## Ge2SiC2 [C2/m]
DFT (PBEsol) results
volume per atom: 13.4 Å³/atom

## Ba<sub>3</sub>Ge<sub>2</sub>Si<sub>2</sub> [Immm], under 1.5 GPa
PET-OMat-S (machine-learned potential) results
volume per atom: 28.9 Å³/atom

## Al<sub>3</sub>Te<sub>2</sub>Se<sub>2</sub> [C2/m]
r2SCAN+rVV10 results
volume per atom: 23.3 Å³/atom

## BeZnHg3Te5 [Pm], -3% biaxial strain in the (001) plane
DFT (PBEsol) results
volume per atom: 29.5 Å³/atom